DFT results

| Crystal | Symmetry | Case | Theory | Result |
|---|---|---|---|---|
| SrO$_2$ | Cmcm | +1% biaxial strain in the (001) plane | OFR2 | strain energy 1.226 meV per atom; mean in-plane stress σ$_∥$ (positive = tensile) 1.300 GPa |
| Hg5Se4Te | R3m | +2.4% uniaxial strain along [0001] | r2SCAN | strain energy 3.066 meV per atom; uniaxial stress σ (positive in tension) 1.353 GPa |
| SrAl$_4$O$_7$ | C2/c | +2% uniaxial strain along [010], other dimensions held | SevenNet-0 (machine-learned potential) | strain energy 3.108 meV per atom; uniaxial stress σ (positive in tension) 3.656 GPa |
| 3C-SiC | F$\bar{4}$3m | +0.5% biaxial strain in the (110) plane | Tersoff (force field) | strain energy 0.866 meV per atom; mean in-plane stress σ$_∥$ (positive = tensile) 2.815 GPa |
| Mg$_3$BN$_3$ | P4/mmm | +1.5% biaxial strain in the (001) plane | vdW-DF-cx | strain energy 3.929 meV per atom; mean in-plane stress σ$_∥$ (positive = tensile) 3.880 GPa |
| MgGeN2 | R3m | +3% biaxial strain in the (10-10) plane, other dimensions held | r2SCAN | strain energy 21.41 meV per atom; mean in-plane stress σ$_∥$ (positive = tensile) 9.160 GPa |
| Mg$_3$ZnO$_4$ | Pmm2 | +3% biaxial strain in the (001) plane | PET-OMat-S (machine-learned potential) | strain energy 10.35 meV per atom; mean in-plane stress σ$_∥$ (positive = tensile) 4.673 GPa |
| YTeBr | Pmmn | +1% biaxial strain in the (001) plane | r²SCAN+rVV10 | strain energy 1.873 meV per atom; mean in-plane stress σ$_∥$ (positive = tensile) 0.871 GPa |
| TiSnS4 | P3m1 | -3% biaxial strain in the (0001) plane | PET-OMat-S+D3(BJ) (machine-learned potential) | strain energy 19.90 meV per atom; mean in-plane stress σ$_∥$ (positive = tensile) -5.324 GPa |
| rhombohedral LiNbO$_3$ | R3c | -1% biaxial strain in the (11-20) plane | r2SCAN | strain energy 1.698 meV per atom; mean in-plane stress σ$_∥$ (positive = tensile) -2.607 GPa |
| GaAs | - | +3.6% uniaxial strain along [111], other dimensions held | SG4 | strain energy 11.92 meV per atom; uniaxial stress σ (positive in tension) 4.745 GPa |
| B$_3$PAsSb | P3m1 | +1.6% uniaxial strain along [0001], other dimensions held | r2SCAN | strain energy 3.701 meV per atom; uniaxial stress σ (positive in tension) 5.141 GPa |
| BaAl$_2$Se$_2$Te$_2$ | Cccm | +1% uniaxial strain along [100] | PBEsol | strain energy 0.610 meV per atom; uniaxial stress σ (positive in tension) 0.625 GPa |
| BaGaAlSe$_4$ | P4/nbm | +0.75% biaxial strain in the (001) plane | r2SCAN | strain energy 0.601 meV per atom; mean in-plane stress σ$_∥$ (positive = tensile) 0.431 GPa |
| rocksalt CaTe | - | -3.6% biaxial strain in the (001) plane, other dimensions held | PBEsol+D3(BJ) | strain energy 34.80 meV per atom; mean in-plane stress σ$_∥$ (positive = tensile) -5.587 GPa |
| CdZn$_2$SSe$_2$ | Cm | +1% uniaxial strain along [100] | PBEsol | strain energy 0.599 meV per atom; uniaxial stress σ (positive in tension) 0.839 GPa |
| LiY$_2$AuO$_2$Te$_2$ | P$\bar{4}$m2 | +1.6% uniaxial strain along [100] | r2SCAN | strain energy 1.836 meV per atom; uniaxial stress σ (positive in tension) 1.844 GPa |
| 1T-SnS$_2$ | - | -3% uniaxial strain along [1-100], other dimensions held | rev-vdW-DF2 | strain energy 8.782 meV per atom; uniaxial stress σ (positive in tension) -4.003 GPa |
| LaPbO2Br | I4mm | +1% biaxial strain in the (001) plane | r2SCAN | strain energy 1.677 meV per atom; mean in-plane stress σ$_∥$ (positive = tensile) 1.194 GPa |
| TaAs | I4$_1$md | +1.5% uniaxial strain along [001], other dimensions held | PBEsol | strain energy 2.925 meV per atom; uniaxial stress σ (positive in tension) 3.516 GPa |
| wurtz-stannite Cu$_2$ZnSiS$_4$ | - | +0.75% biaxial strain in the (001) plane | PBEsol | strain energy 1.061 meV per atom; mean in-plane stress σ$_∥$ (positive = tensile) 1.281 GPa |
| Hg$_2$ZnSeTe$_2$ | Imm2 | -3.6% uniaxial strain along [100], other dimensions held | r2SCAN | strain energy 9.609 meV per atom; uniaxial stress σ (positive in tension) -2.825 GPa |
| Al4N3P | Pm | +3% biaxial strain in the (001) plane | PET-OMAD-S (machine-learned potential) | strain energy 18.72 meV per atom; mean in-plane stress σ$_∥$ (positive = tensile) 7.720 GPa |
| GaAl$_2$P$_3$ | Imm2 | +2% biaxial strain in the (001) plane | PBEsol | strain energy 6.339 meV per atom; mean in-plane stress σ$_∥$ (positive = tensile) 2.453 GPa |
| orthorhombic ZnSiN2 | Pna21 | +5.4% shear strain between [001] and [100] | r2SCAN | strain energy 9.492 meV per atom; shear stress σ$_s$ 5.474 GPa |
| Sc$_2$InGaN$_4$ | Amm2 | -1.2% uniaxial strain along [100] | PET-OMat-S (machine-learned potential) | strain energy 1.034 meV per atom; uniaxial stress σ (positive in tension) -1.984 GPa |
| K$_2$HfH$_6$ | P$\bar{6}$2m | +0.5% biaxial strain in the (0001) plane | TM | strain energy 0.147 meV per atom; mean in-plane stress σ$_∥$ (positive = tensile) 0.477 GPa |
| ScGaAl$_2$N$_4$ | Cmmm | +1.2% uniaxial strain along [100] | PBEsol | strain energy 1.535 meV per atom; uniaxial stress σ (positive in tension) 4.411 GPa |
| Ag$_2$CdGeS$_4$ | I$\bar{4}$2m | +1% uniaxial strain along [100] | r2SCAN | strain energy 0.205 meV per atom; uniaxial stress σ (positive in tension) 0.289 GPa |
| Al$_3$BP$_3$As | Pmm2 | +0.5% biaxial strain in the (001) plane | PBEsol | strain energy 0.415 meV per atom; mean in-plane stress σ$_∥$ (positive = tensile) 0.738 GPa |
| Ca2AsPS6 | R3 | +0.5% biaxial strain in the (0001) plane | vdW-DF3-opt2 | strain energy 0.301 meV per atom; mean in-plane stress σ$_∥$ (positive = tensile) 0.419 GPa |
| HfTiN$_2$O | I4mm | +1.6% biaxial strain in the (110) plane | PBEsol | strain energy 8.801 meV per atom; mean in-plane stress σ$_∥$ (positive = tensile) 5.748 GPa |